Computed values

w-aluminum nitride, W substituting for Al, charge +2, spin 1/2, about Cs symmetry, nucleus: Al with 4 N at 1.85 to 1.94 Å, 3.21 Å from the atom with the most spin, mean of 2 alike / DD-PBE0 on HSE06 geometries / ²⁷Al CQ: 7.59 MHz / Voronoi atomic spin population ρ: 0.009 electrons